Calculated properties

When a (100) slab of CCl$_2$N$_2$Sr$_2$ in C2/m (film thickness 4.8 Å) is calculated with HSE06@PBE, the ionization potential (IP) is 6.01 eV.